First-principles data

Ti5Te8 (space group C2/m) | r²SCAN+SOC | density of states within about 0.4 eV of the Fermi level 0.765 states/eV per atom
ScHf2Cu9 (space group C2/m), Ag dopant on a Cu site (site 3 of 3), 1 in 27 | r²SCAN | density of states within about 0.4 eV of the Fermi level 0.758 states/eV per atom
wurtsalt ZnZrN2 (space group P3m1), P substituting for N (6-fold site), 1 in 18 | r²SCAN+D3(BJ) | substitution energy 1.33 eV
SrAu2Cu (space group R-3m), Ag substituting for Cu, 1 in 8 | PET-OMat-S (machine-learned potential) | substitution energy -0.03 eV
BaCuN (space group P-1) | HSE06 | calculated widest gap near the Fermi level 0.662 eV | calculated gap between filled and empty levels 0.662 eV
BaAlGaSe4 (space group Ama2) | PBEsol | volume 28.2 Å³ per atom
RuSeTe(001) surface (space group P2_1/c), 12.3 Å film | r²SCAN | electron affinity 4.11 eV
BeMg3S4 (space group I-42m) | MACE-MPA-0 (machine-learned potential) | volume 20.7 Å³ per atom
Sr3Bi2 (space group R-3c), Se substituting for Bi, 1 in 12 | r²SCAN (remark: doubtful: the moment doesn't fit the electron count, so bands are partly filled on this k-mesh) | calculated widest gap near the Fermi level 0.471 eV | calculated gap between filled and empty levels 0.000 eV
FeCo8S8 (space group Fm-3m) | PBEsol | lattice constant a 9.610 Å
ordered LaPd2As1.5P0.5 (space group P-4m2), neutral antisite As on the Pd sublattice (site 2 of 3), 40-atom cell | PBEsol | density of states within about 0.4 eV of the Fermi level 0.359 states/eV per atom
Sc3RuAg2, (110) film, about 9 Å thick (on the ordered crystal's own axes), with Mg for the outermost Ag | HSE12 | density of states within about 0.2 eV of the Fermi level 0.685 states/eV per atom